Q: What does r2SCAN+rVV10 give for NaTlPbCl6 [P-31c]?
A: The electron mass (in the ab plane) is 9.8 m_e and the electron mass (along c) is 3.4 m_e.

Task: estimate the r²SCAN result for tetragonal Cs2AgAuH6 [I4/mmm].
Answer: electron mass (in the ab plane) 0.62 m_e and electron mass (along c) 0.43 m_e

Q: What does r2SCAN+rVV10 give for trigonal Tl2SnAs2Se6 [P-3]?
A: The electron mass (in the ab plane) is 0.41 m_e and the electron mass (along c) is 0.38 m_e.

Q: What does r2SCAN+rVV10 give for monoclinic Tl2PuI4Br2 [C2/m]?
A: The electron mass (at 3° from a) is 3.6 m_e, the electron mass (along b) is 9.6 m_e and the electron mass (at 3° from the normal to the ab plane) is 46 m_e.

Q: What does r²SCAN give for Cs5AgF6 [C2/m]?
A: The electron mass (at 4° from [10−1]) is 0.56 m_e, the electron mass (along b) is 0.61 m_e and the electron mass (at 3° from [101]) is 0.63 m_e.

Q: What does r²SCAN give for hexagonal Li3Ir2H9 [P63/mmc]?
A: The electron mass (in the ab plane) is 1.0 m_e and the electron mass (along c) is 0.67 m_e.

Q: What does r2SCAN+rVV10 give for CaLaAgSe2S [Cmcm]?
A: The electron mass (along a) is 0.58 m_e, the electron mass (along b) is 1.5 m_e and the electron mass (along c) is 1.6 m_e.

Q: What does r2SCAN+rVV10 give for tetragonal BaEuI2F2 [P4mm]?
A: The electron mass (in the ab plane) is 0.46 m_e and the electron mass (along c) is 0.73 m_e.

Q: What does r2SCAN+rVV10 give for orthorhombic Bi2SeS2 [Immm]?
A: The electron mass (along b) is 0.15 m_e, the electron mass (along a) is 0.16 m_e and the electron mass (along c) is 0.34 m_e.

Task: estimate the r²SCAN result for La2(CN2)3 [R-3c].
Answer: electron mass (in the ab plane) 1.8 m_e and electron mass (along c) 1.3 m_e

Task: estimate the r2SCAN+U result for orthorhombic MgFe2O5 [Cmcm].
Answer: electron mass (along c) 1.0 m_e, electron mass (along b) 2.3 m_e and electron mass (along a) 9.4 m_e

Q: What does r²SCAN give for monoclinic IrBiP [P21/c]?
A: The electron mass (along b) is 0.18 m_e, the electron mass (at 16° from the normal to the bc plane) is 0.39 m_e and the electron mass (at 16° from c) is 0.69 m_e.